Computed values

At the r²SCAN level, Sr2Mg3AsP7 [Cm] shows an avg. distance from Sr to its 6 NNs of 3.020 Å and an avg. distance from Mg to its 6 NNs of 2.844 Å. At the r2SCAN+D3(BJ) level, monoclinic ordered Ba₁.₅Sr₀.₅TeBr₂ [Pm] shows an avg. distance from Sr to its 6 NNs of 3.229 Å and an avg. distance from Ba to its 6 NNs of 3.359 Å. According to r²SCAN, monoclinic BaSrV₂O₇ [C2] has an avg. distance from Sr to its 6 NNs of 2.507 Å and an avg. distance from Ba to its 6 NNs of 2.689 Å. According to r²SCAN, monoclinic Sr₂TaNbO₇ [Cm] has an avg. distance from Sr to its 6 NNs of 2.488 Å. At the r²SCAN level, orthorhombic SrCa₂MgO₄ [Cmmm] shows an avg. distance from Sr to its 6 NNs of 2.496 Å.